formula  case  method  remark  result
outward diffusion of H at the ferromagnetic Co(0001) surface  from the preferred subsurface site in the top 2.15 Å to the preferred adsorption site, at 2.1 H atoms per nm²  r²SCAN+rVV10 on rescaled rev-vdW-DF2 geometries  -  overall electronic energy barrier (w/o ZPVE) 0.18 eV
reaction Mo(C₄H₆)(CO)₃(g) + e⁻ → Mo(C₄H₆)(CO)₂⁻(g) + CO(g)  ligand: butadiene  PBE0-D3(BJ)//ωB97X-D3(BJ)  not checked against measurements  minimum energy thermochemically required for the reaction at 0 K 0.57 eV
Al₂O₃/Al₀.₂₅Ga₀.₇₅N(0001) interface  O atom (bonded to 3 Al at 1.74 to 1.93 Å; 3.1 Å from the defect's centre; 1.2 Å into the amorphous Al2O3 from the interface at the N face (000-1) of Al0.25Ga0.75N) at an O vacancy with added 2 F (charge 0; 1.2 Å into the amorphous Al2O3 from the interface at the N face (000-1) of Al0.25Ga0.75N) in a stack  HSE06 ΔSCF  atoms' shifts narrowly missed their lab check; one small model of the interface; the glass has partly ordered  oxygen 1s binding energy minus its average over the interior of the amorphous Al₂O₃ lacking the defect 0.19 eV
polar orthorhombic (Pca21) HfO₂ with La on 6.25% of the cation sites and compensating vacancies on 1.56% of the O sites  Hf₃₀La₂O₆₃ SQS (one configuration), (001) film, in-plane strain -3% biaxial, single domain, long axis labelled 1, polarization axis labelled 3 with its sense taken from the fluorite parent  r²SCAN+rVV10  not checked against measurements  elastic constant C44 95 GPa; elastic constant C55 100 GPa; elastic constant C66 143 GPa
silicon (100) surface in the 2×1 reconstruction with one hydrogen atom bonded to each dimer atom  C atom (in C4H12NSi; bonded to 3 H and C; one of 2 alike) of the adsorbed product of the step Si-H* + SiH2(NEt2)2 → Si-SiH2(NEt2)* + HNEt2, adsorption density 0.85 nm⁻²  r²SCAN+rVV10  the product may have lower forms  carbon–hydrogen bond length 1.09 Å; d_C-C 1.52 Å; height h above the top non-H atom of the adsorbate-free slab 3.8 Å
Mo(CO)6 adsorbed on fluorinated monoclinic ZrO2(-111), with 18.0 F per nm²  coverage 0.75 per nm², intact  r²SCAN+rVV10  the surface is metastable, as it has a lower form; a bond of the surface opens  length of the shortest adsorbate-to-surface O-Zr bond 2.49 Å; largest adsorption-induced change in Mo-C bond length -0.060 Å; largest adsorption-induced change in C-O bond length 0.021 Å
splitting of adsorbed cyclo[CH(SiCl₃)CHCHCHCH] into adsorbed Cp and adsorbed SiCl₃ on the Si-terminated (111) facet of NiSi₂  -  harmonic transition-state theory on optB88-vdW//rev-vdW-DF2  the same calculation in rev-vdW-DF2 missed its lab check on barriers  base-10 logarithm of the forward reaction rate constant in s⁻¹ at 200 °C -1.5; base-10 logarithm of the forward reaction rate constant in s⁻¹ at 300 °C 1.2; base-10 logarithm of the forward reaction rate constant in s⁻¹ at 400 °C 3.0; log10 of the reverse reaction rate per site in s⁻¹ at unit coverages and 300 °C -1.9; log10 of the reactive sticking coefficient at 300 °C -4.7
clean Mo(110)  reaction Ru(tmm)(CO)3 → C7H5O3Ru* + H* (by C-H scission; Ru(tmm)(CO)3 = tricarbonyl(trimethylenemethane)ruthenium) at a full inhibitor layer of trimethoxy(propyl)silane (bound by Si(nPr)(OMe)3 → SiC5H13O2* + CH2O* + ½ H2; 2.0 per nm²), slab cell with a surface area of 1.54 nm²  r²SCAN+rVV10  not checked against measurements; an unconfirmed saddle  transition-state energy referenced to the reactants at infinite separation 0.19 eV; activation energy from the adsorbed state 0.88 eV; increase in TS energy caused by the inhibitor, relative to the uninhibited surface, each at its best site 5.38 eV
α-quartz silica  vacancy-hydrogen pair (V(O)–Hᵢ), charge -1, C1 symmetry, local vibrational mode: the 2nd highest of 2, in a phonon gap  PBEsol at r²SCAN's lattice  its lab check passed, but had no case like this  harmonic vibrational wavenumber 954 1/cm
gas-phase dissociation Al(NEtMe)3 → Al(NEtMe)2 + NEtMe  -  B2GP-PLYP-D3(BJ)//ωB97X-D3(BJ)  not checked against measurements  bond strength (BDE, 0 K) 3.93 eV
amorphous ternary oxide containing indium and zinc in a mole ratio of 2 to 1  O atom (neighbours Zn at 1.93 Å (which has 4 O), Zn at 2.01 Å (4 O), In at 2.19 Å (6 O), In at 2.34 Å (6 O); 2.45 Å from the defect) at interstitial H (charge 0; as H on metal; nearest metals Zn at 1.7 Å, Zn at 2.4 Å, In at 2.8 Å, In at 3.1 Å and Zn at 3.2 Å)  HSE06 on r²SCAN geometries  a learned potential made the glass; the structure isn't a minimum in HSE06; this form is never the stable one in HSE06  s-channel spin population in the atom's projector augmented-wave sphere 0.005 electrons; l = 1 projected spin population in the atom's PAW augmentation sphere 0.067 electrons
Ti at a (11-24)[1-100] STGB in hcp Ru  on Ru sites, solute coverage 1.55 atoms/nm²  r²SCAN + Landauer transport  this method missed its lab check on pure metals' clean boundaries; may not be converged  excess specific resistance relative to the clean boundary -0.019 fΩ m²; specific resistance 0.723 fΩ m²; ⟨R⟩, average electron reflection probability 56.1 %; Landauer conductance per unit area 0.7752 ×10¹⁵ S/m²
free-standing HfO₂ slab (parent phase: monoclinic P21/c, orientation: (111), cation layers: 5)  each surface carrying 1 added HCl per 49 Å²  r²SCAN on r²SCAN+rVV10 geometries  not checked against measurements  surface energy (mean of both faces, relative to the crystal and free HCl at 0 K) 0.85 J/m^2; E_form from bulk monoclinic P21/c and free molecular HCl at 0 K 256.9 meV per cation; [E(slab + n HCl) − E(bare slab) − n E(HCl)]/n -1.941 eV
antimony–gold neutral-atom pair in isolation  lowest electronic state found, head-on collision, vs. center-of-mass energy  scalar-relativistic r²SCAN  not checked against measurements  classical turning point at 1 eV 1.979 Å; classical turning point at 3 eV 1.899 Å; classical turning point at 10 eV 1.739 Å; classical turning point at 30 eV 1.533 Å; classical turning point at 100 eV 1.274 Å; classical turning point at 300 eV 1.022 Å
gaseous Zr(tBu)Cl3⁻  doublet, anion of: (tert-butyl)trichlorozirconium  ωB97X-D3(BJ)  -  Zr Hirshfeld charge 0.39 e; q_Hirshfeld(tBu) -0.37 e; Hirshfeld q_min(Cl) -0.36 e; highest Hirshfeld charge on any Cl atom -0.33 e; Hirshfeld atomic spin population of zirconium 0.82; Hirshfeld spin population on the tert-butyl ligand 0.06
InGaZnO₄ quenched into the amorphous state at 3 K ps⁻¹  In atom (bonded to 6 O; 3.82 Å from the defect) at an O vacancy holding two H (charge 0; as two H on metals; the missing O was bonded to 1 In, 1 Ga and 1 Zn; nearest metals Zn at 2.1 Å, In at 2.1 Å, Zn at 2.7 Å, Ga at 3.0 Å and Ga at 3.1 Å)  LAK on r²SCAN geometries  such values missed their lab check, which had only other elements; a learned potential made the glass; the sign means little, as η is near 1  nuclear quadrupole interaction constant C_Q(¹¹⁵In) 178 MHz
formation of HCO* and OH* from HCOOH* on rhodium (111) precovered with CO at an areal density of 9.9 × 10¹⁴ cm⁻²  lateral cell area: 1.01 nm²  r²SCAN+rVV10//rev-vdW-DF2  the same calculation in rev-vdW-DF2 missed its lab check on clean surfaces' barriers; the barrier may be too high, as the path starts above the reactants' lowest state; the slab's lower magnetic state isn't used  reaction barrier measured from the adsorbed reactant 1.41 eV; reverse activation energy relative to the separately adsorbed products 0.83 eV; apparent activation energy relative to the gas-phase reactant 0.24 eV
gaseous Ir(acac)3  name: tris(acetylacetonato)iridium  ωB97X-D3(BJ)  -  Ir Hirshfeld charge 0.36 e; Hirshfeld charge on each acetylacetonato ligand -0.12 e
bare TiN(100)  reaction [C5H9O2]* + Ru(tmm)(CO)3 → [C5H9O2]Ru(tmm)(CO)2* + CO (Ru(tmm)(CO)3 = tricarbonyl(trimethylenemethane)ruthenium) at a full inhibitor layer of pivalic acid (bound by tBuCOOH → C5H9O2* + ½ H2; 3.9 per nm²), less one molecule per cell,, 1.78 nm² cell  optB88-vdW//r²SCAN+rVV10  not checked against measurements; from a constrained structure, not a true saddle  transition-state energy referenced to the reactants at infinite separation 5.20 eV; activation energy from the adsorbed state 5.78 eV
amorphous indium gallium zinc oxide with an atomic ratio of In:Ga:Zn = 1:3:2  Ga atom (neighbours O at 1.83, 1.84 and 1.89 Å; nearest metal Ga at 2.92 Å; 1.68 Å from the defect) with the most spin in its sphere at an O vacancy (charge +1; the missing O was bonded to 2 Ga and 1 Zn; nearest metals Ga at 1.7 Å, Ga at 1.7 Å, Zn at 2.6 Å, Ga at 3.3 Å and Zn at 3.5 Å)  LAK on r²SCAN geometries  a learned potential made the glass; this form is never the stable one in HSE06  s-channel spin population in the atom's projector augmented-wave sphere 0.107 electrons; l = 1 projected spin population in the atom's PAW augmentation sphere 0.115 electrons; d-orbital spin population in the atom's PAW sphere 0.003 electrons
aqueous cleavage of the In-O bond of In(OH)2(H2O)-OSn(OH)3 (a cluster model of an oxide of In, Ga, Zn or Sn, such as IGZO or ITO) by oxalic acid  pathway with the entering group first bound to the metal, at 1 M etchant with 3 more explicit waters  LC-ωPBE-D3(BJ)/SMD//B3LYP-D4  this method missed its lab check; the metal has fewer neighbors than in many solids, so may react far more easily than its film; the metal may hold too few waters; ωB97M-V's barriers on metals are below measured ones; forms with a further bridge, which can be much lower, were left out  free energy of activation ΔG_act (25 °C, max. rise from reactants or any prior minimum) 50.4 kJ/mol; log10 of the reaction rate per bond in 1/s from the Eyring equation at 25 °C with 1 M etchant 4.0
TiO₂/SnO₂ superlattice (rutile phase, (100) stacking)  3 and 3 cation planes in turn, stress-free, space group P2, the ideal rutile cell's axes, single domain at 0 K and fixed strain  r²SCAN+rVV10 with PBEsol's Born charges and ε∞  this method missed its lab check; the cell is polar, so this may be a frozen ferroelectric's response; undoped rutile TiO2 comes out much too soft  secant permittivity along the layer normal between ±1 MV/cm 20.9; field-induced out-of-plane polarization at 1 MV/cm 1.76 μC/cm2; stored energy density U at 1 MV/cm along the stacking direction 0.88 J/cm³
AlN in non-crystalline form  reaction Al-N + H2O → Al-OH + H-N of one molecule with one Al-N bond, one site picked for a low TS, d(Al–N) = 2.04 Å, CN(attacked Al) = 4 N, CN(leaving N) = 4 Al, ∠Al–N–Al = 87°, 114°, 116° to the bond  PBE0-D3(BJ) on r²SCAN+rVV10 geometries  the same calculation in r2SCAN+rVV10 missed its lab check on reaction energies; a learned potential made the glass; other bonds change too; the search is unsure in glasses with a metal  reaction energy relative to the gas-phase molecule and the pristine glass (negative = exothermic) -1.22 eV
amorphous Ta2O5 with 4.7 OH per nm²  reaction O-[C5H13O2Si]* + HfCl4 → O-HfCl3* + [C5H13O2Si]Cl at a full inhibitor layer of trimethoxy(propyl)silane (bound by Si(nPr)(OMe)3 + H* → SiC5H13O2* + CH4O; 1.6 per nm²), less one molecule per cell,, 1.27 nm² cell  r²SCAN+rVV10  one patch of a glass that a learned potential made; the slab has a lower form  Bader net atomic charge of the reacting O at the saddle point -1.44 e; Bader net atomic charge of the reacting Si at the saddle point 3.13 e; Bader net atomic charge of the reacting Hf at the saddle point 2.59 e; Bader net atomic charge of the reacting Cl at the saddle point -0.73 e
3-hexyne adsorbed on bare α-MoO3(010)  intact molecule, surface coverage 0.77 nm^-2  HSE06-D3//r²SCAN+rVV10  electrons probably enter the slab's conduction band, so it's sensitive to the cell and method; a bond of the surface opens  adsorption energy (negative if bound) -1.39 eV
amorphous indium gallium zinc oxide with an atomic ratio of In:Ga:Zn = 1:1:4  O atom (bonded to 1 In, 1 Ga and 2 Zn; 3.97 Å from the defect) at interstitial H (charge +1; as a hydroxyl; nearest metals Ga at 2.4 Å, Zn at 2.6 Å, In at 2.6 Å, Ga at 3.1 Å and Ga at 3.5 Å)  HSE06 on r²SCAN geometries  such values missed their lab check; a learned potential made the glass; the sign means little, as η is near 1  NQCC C_Q for ¹⁷O 2.94 MHz
a-Al₂O₃ (7.2 OH/nm²)  reaction Mo(MeCp)(CO)2(NO) → Mo(MeCp)(CO)(NO)* + CO (Mo(MeCp)(CO)2(NO) = dicarbonyl(methylcyclopentadienyl)(nitrosyl)molybdenum) at a full inhibitor layer of acetylacetone (enol) (bound by Hacac + OH* → C5H7O2* + H2O; 3.6 per nm²), less one molecule per cell,, slab cell with a surface area of 1.11 nm²  ωB97M-V//r²SCAN+rVV10  not checked against measurements; one patch of a glass that a learned potential made; the slab has a lower form  transition-state energy referenced to the reactants at infinite separation 1.07 eV; activation energy from the adsorbed state 1.81 eV; increase in TS energy caused by the inhibitor, relative to the uninhibited surface, each at its best site 1.26 eV; final-state energy with products adsorbed, relative to reactants at infinite separation 0.62 eV; reaction energy including product desorption, relative to the separated reactants 0.77 eV
HCN adsorbed on Si-terminated ZrSi2(021) (axes c < a < b)  -  detailed balance with unit sticking on r²SCAN+rVV10//rev-vdW-DF2  the same calculation in rev-vdW-DF2 missed its lab check on binding energies  log10 k_des(200 °C) in s⁻¹ -2.8; log10 k_des(300 °C) in s⁻¹ 0.7; log10 k_des(400 °C) in s⁻¹ 3.1
gaseous (tert-butylimido)tris(diethylamido)tantalum (Ta(NtBu)(NEt2)3)  C atom (bonded to 3 H and C; C-C 1.53 Å; one of 3 alike), molecule in isolation  PBEsol ΔSCF on r²SCAN+rVV10 geometries  its lab check passed, but lacked some of these elements  C 1s core-electron binding energy (CEBE) relative to vacuum after calibration to a single measured line 289.73 eV; carbon 1s core-electron binding energy shift (ΔCEBE) from C bonded to 4 H in gaseous CH₄ -1.11 eV
amorphous ternary oxide containing indium and zinc in a mole ratio of 1 to 2  O atom (bonded to 3 In; to 3 In and 1 Zn without the defect; 3.13 Å from the defect) at interstitial H (charge +1; as a hydroxyl; nearest metals Zn at 2.4 Å, Zn at 2.6 Å, Zn at 2.6 Å, In at 2.7 Å and Zn at 2.8 Å)  DFT-r2SCAN  not checked against measurements; a learned potential made the glass; without the cell's charged background, about 0.2 eV higher per unit of positive charge; with the core hole its sign may differ  initial-state O 1s core-level binding energy shift relative to the O average in the defect-free film -0.18 eV; initial-state oxygen 1s core-electron binding energy minus that of the same atom without the defect -0.29 eV
the reaction CpH* → (Cp)* + H* on Ni(111)  -  r²SCAN+rVV10//rev-vdW-DF2  not checked against measurements  ΔE_rxn (species adsorbed separately) -0.73 eV
BaSnO₃ crystallized in a perovskite lattice  (001) layer biaxially strained by +2%, P4/mmm space group  r²SCAN+rVV10  not checked against measurements  elastic strain energy relative to the stress-free state 54.5 meV per formula unit; average in-plane stress σ_avg (> 0 for tension) 6.1 GPa